Calculated properties

LAK run on SnSrTi₂O₆ [P4/mmm] (remark: doubtful: it includes the strain energy of another functional's geometry) finished: enthalpy of formation = -3.0 eV/atom
r2SCAN meta-GGA run on Ta6NbC7 [R-3m], at 6 GPa finished: density of states N(E) averaged over approximately E_F ± 0.4 eV = 0.299 states/eV per atom
PET-MAD-S 1.6 (machine-learned potential) run on TaNb₃N₄ [P6̄m2], +1.6% [112̄0] uniaxial strain, lateral dimensions fixed finished: ΔE vs. the undeformed cell = 3.814 meV atom⁻¹, uniaxial stress σ (positive in tension) = 7.138 GPa
DFT (PBEsol) run on anti-Ruddlesden-Popper Sr4Sb2O [I4/mmm], +2.25% shear strain between [100] and [001] finished: ΔE vs. the undeformed cell = 1.172 meV atom⁻¹, shear stress component = 0.560 GPa